* single Mg atom adsorbed on TiN(111) with a complete O overlayer at the bulk-continuation N sites: RPBE (remark: the same calculation in r2SCAN+rVV10 missed its lab check on barriers; an idealized termination) hopping diffusion barrier E_hop along the lowest-barrier direction 0.592 eV
* monoclinic ZrO₂ (space group P2₁/c, monoclinic), aluminum atom occupying a zirconium lattice site paired with a carbon atom occupying an oxygen lattice site, charge +2, spin 1/2, on the O site with 3 Zr at a mean 2.09 Å, about C1 symmetry, nucleus: C with 2 O at 1.34 to 1.38 Å, 1 Al at 1.94 Å and 1 Zr at 2.63 Å, part of the defect and with the most spin: r2SCAN on HSE06 geometries net unpaired spin inside the atomic Voronoi polyhedron 0.518 electrons
* hexagonal La2O3 (space group P-3m1), Y on La's site, charge -1, spin 1/2, about Cs symmetry, nucleus: La with 7 O at 2.37 to 2.90 Å, 3.73 Å from the atom with the most spin, mean of 2 alike: HSE (remark: hardly checked against measurements for such a metal; the defect's images may have set the spin's place; the orbital term is left out, and may be large; the isotropic part lacks core polarization) A_iso(¹³⁹La) -10.9 MHz, anisotropic ¹³⁹La hyperfine coupling constant b (A∥ = a + 2b) 3.81 MHz
* V_O near the a-Hf₀.₅Zr₀.₅O₂/a-SiO₂ interface, depth in a-Hf₀.₅Zr₀.₅O₂ = 1.2 Å, relative to interface 1: HISS (remark: one site in one model; a metastable level in HSE06; a nearby site is lower; a lower state of another sort isn't counted; a lower structure may be missing; the same calculation in HSE06 missed its lab check) defect level (+2/+1) above EV of a-Hf₀.₅Zr₀.₅O₂ 4.61 eV
* SiC (space group P63mc), interstitial N at the Si core of the basal 90° Shockley partial, 4H polytype, Burgers vector 1/3⟨1-100⟩, line along ⟨11-20⟩, glide plane (0001), core structure: glide set, with the double-period reconstruction, one defect per 12.3 Å of line: HSE06 on r2SCAN geometries (remark: not checked against measurements) charge transition level ε(0/-1) in the bulk, relative to the VBM 1.99 eV
* ordered Mg₀.₇₅Cd₀.₂₅Te (space group P-43m, cubic), vanadium atom occupying a cadmium lattice site, chemically ordered alloy: r2SCAN+rVV10 vanadium Bader net charge at a total defect charge of +1 1.26 e, vanadium Bader net charge at a total defect charge of 0 1.13 e
* Ga-site vacancy near the interface of Al₂O₃ on GaAs(001) terminated by Ga, d = 0.8 Å from interface 1 on the GaAs side, upper GaAs (001) face with cation termination contacting Al₂O₃, 2×As + 2×O coordination: HSE (remark: one site in one model; one charge is only metastable; this method missed its lab check) defect level (-2/-3) above EV of a-Al₂O₃ 4.04 eV, energy from the -2/-3 transition level up to the amorphous Al₂O₃ CBM 1.40 eV
* F-43m AlAs containing 3.4×10²⁰ cm⁻³ of S_As defects (1.56% of As sites), periodic dopants in charge state q = 0, undoped lattice parameters from r2SCAN, w/o SOC: HSE06 on r2SCAN geometries (remark: not checked against measurements) no. of mobile electrons per dopant atom 1, calculated undoped host band gap 2.086 eV
* Si₃H₈* dissociating to SiH₃SiH₂SiH₂* + H* on Ni/Si-terminated NiSi(111) at 1.9 acac/nm², 1.54 nm² cell, acac: acetylacetonate: rev-vdW-DF2 (remark: this method missed its lab check on clean surfaces' barriers; the clean surface's cell may differ in width; it binds differently on the clean surface) coverage-induced shift of the transition-state energy from its clean-surface value, both relative to the gas phase 0.42 eV
* aqueous oxidation of the Ge-Si bond of GeH2-Si on an edge of a ten-atom cage cut from silicon and capped with H, as on a (100) face, with Si elsewhere (a cluster model of SiGe) by H2O2, 3 extra explicit H2O, [etchant] = 1 M, multistep oxidation pathway: B3LYP-D4/C-PCM (remark: this method missed its lab check; ωB97M-V's barriers for Ge and SiGe are far above those from measured etch rates) Gibbs energy change at 25 °C on going from the structure at the foot of the ωB97M-V barrier to the one at its top 134.5 kJ/mol
* pre-reaction complex of the gas-phase ligand exchange RhCl₃ + SiH(CH₃)₃ → RhHCl₂ + SiCl(CH₃)₃, singlet state: ωB97M-V//ωB97X-D3(BJ) (remark: not checked against measurements; a ground state's spin is unsure) H_rel (298 K, separated reactants as zero) -135.3 kJ/mol
* Al-for-Si substitution near the Si₄O₅N₂/Si(001) interface, 1.5 Å into the amorphous Si4O5N2 from interface 2, at a site bonded to 1 N + 3 O, Fermi level at the VBM of Si, against fcc Al and Si: r²SCAN (remark: one site in one model; not checked against measurements) defect formation energy in charge state -1 0.35 eV
* SiH₂I adsorbed on silicon-terminated RhSi(011) with the MnP structure (lattice axes b < a < c) and a precoverage of 8.2 I per nm², supercell area of 1.58 nm²: r2SCAN+rVV10//rev-vdW-DF2 (remark: the same calculation in rev-vdW-DF2 missed its lab check on clean surfaces; the layer rearranges into a higher form than its reference, and a lower one may exist; an adsorbed state may be short-lived) ΔE_form with SiH₄, HI and H₂ gases as the energy reference -0.02 eV, change in adsorbate binding energy from the clean surface (positive = weakened, negative = strengthened) 2.47 eV
* Ni₂Si (space group Pnma, orthorhombic), diffusion of interstitial copper, lattice parameters b < a < c: r²SCAN (remark: not checked against measurements) migration energy along [010] 0.43 eV, barrier to long-range 3D migration 0.60 eV, formation energy of the highest transition state for Cu migration, referenced to bulk Cu 4.17 eV
* Si(100)-(2×1) slab fully F-capped at the dimers, one F per dimer atom, etch step Cl(g) → Cl (on its neighbour Si), with none of the surface's bonds parted (the first reaction of Cl• near the Si-Si back bond of (*Si)2SiF2; once the site has reacted with 1 F2), 1.18 nm² supercell: RPBE//r2SCAN+rVV10 (remark: r2SCAN+rVV10 missed its lab check on barriers; a barrierless path may exist; a lower path may exist; another bond may react more easily; its electronic state is in doubt; semilocal DFT tends to lower or remove radicals' barriers; the etchant has already bound at the start; the path was followed in a higher electronic state; the saddle may be that of another motion; without the halogen atom's spin-orbit coupling) energy of the TS referenced to the separated reactants -0.83 eV
* amorphous In-Ga oxide (In:Ga = 3:1), O atom (bonded to 3 In; 3.36 Å from the defect) at an O vacancy with one H 2.3 Å away (charge -1; as H on metal; the missing O was bonded to 4 In; the metals nearest to the vacant site are Ga at 1.6 Å, In at 2.2 Å, In at 2.3 Å, In at 2.6 Å and In at 3.7 Å): r²SCAN (remark: such values missed their lab check; a learned potential made the glass; it may ionize in a larger cell; metals trap two of the electrons, and in HSE06 such forms are almost never as stable as charge +1) ¹⁷O NMR quadrupolar coupling parameter C_Q 3.91 MHz, EFG asymmetry parameter η 0.57
* bimolecular gas-phase abstraction step GeH₃ + SiCl(CH₃)₃ → GeH₃Cl + Si(CH₃)₃: ωB97X-D3(BJ) length of the newly formed Ge–Cl bond in the second product 2.15 Å, Mayer bond order of the new Ge-Cl bond in the second product 1.01, Ge Hirshfeld charge (product 2) 0.33 e
* Si₂H₆* → 2 SiH₃* on Si-terminated tetragonal MoSi₂(112) with 16.9 F/nm² preadsorbed, supercell area of 1.24 nm²: harmonic transition-state theory on optB88-vdW//rev-vdW-DF2 (remark: the same calculation in rev-vdW-DF2 missed its lab check on clean surfaces' barriers; the layer has a lower arrangement that the search missed; the surface itself rearranges; the layer rearranges into a higher form than its reference, and a lower one may exist; may include a further rebuilding of the surface; only an estimate, as no saddle converged) log10 of the probability of reaction per impinging gas molecule at 300 °C, provided the layer does not block it -31.5
* reactant complex of the gas-phase protonolysis Cu(acac)2 + (CH₃)₂NNH₂ → Cu(CH₃N(CH₃)NH)(acac) + Hacac, doublet; Hacac: acetylacetone (enol), acac: acetylacetonate: ωB97X-D3(BJ) S − S(separated reactants) at 298 K and 1 bar -172.7 J/(mol K), Hirshfeld fragment charge (first reactant) -0.04 e, sum of atomic spin populations over the first reactant 1.00
* amorphous Ga₂O₃, O atom (bonded to 3 Ga; 3.37 Å from the defect) at interstitial H (charge -1; as H on metal; nearest metals Ga at 1.6 Å, Ga at 2.3 Å, Ga at 3.0 Å, Ga at 3.1 Å and Ga at 3.2 Å): HSE06 on r2SCAN geometries (remark: such values missed their lab check; a learned potential made the glass; usually not the lowest form at this charge) ¹⁷O NMR quadrupolar coupling parameter C_Q 4.35 MHz
* (100) surface of molybdenum, initially bare, with 2.5 fluorine atoms added per square nanometer, recoil ejection of Mo from the surface, Mo given 7.291 eV along the outward surface normal, 9 Mo-Mo and 1 Mo-F bonds to the rest of the surface, Δz = 1.70 Å below the highest atom, 0.79 nm² cell, 0 K, single run: r2SCAN molecular dynamics normal component of the Mo kinetic energy after 172.43 fs 0.59 eV, normal component of the Mo kinetic energy after 224.73 fs 0.38 eV
* CH₃CH(CH₃)NCCH₃ adspecies on the Al termination of Ni₂Al₃(10-11): rev-vdW-DF2 (remark: this method missed its lab check) ΔE_form with CH₄, NH₃ and H₂ gases as the energy reference 2.74 eV
* ordered AlSb₀.₅As₀.₅ (space group P-4m2, tetragonal), iron atom occupying an aluminum lattice site, chemically ordered alloy: r2SCAN+rVV10 number of unpaired electrons in the 0 charge state 5, number of unpaired electrons in the -1 charge state 4, μ_Fe in the PAW sphere at defect charge state q = 0 3.55 μB, μ_Fe in the PAW sphere at defect charge state q = -1 3.27 μB
* Ru(acac)2(CO)2 adsorbed on Al-terminated RuAl(100) precovered with 4.3 C2H5 per nm², 1.61 nm² cell, acac: acetylacetonate: rev-vdW-DF2 (remark: this method missed its lab check on clean surfaces) surface binding energy of the adsorbate, Eb (negative if bound) -1.62 eV